First-principles data

cubic CaHfO [F-43m] was studied in r2SCAN meta-GGA, where its volume equals 17.3 Å³ per atom.

Within r²SCAN+rVV10, orthorhombic YC3N5 [Pmmn] is found to have a volume of 12.0 Å³ per atom.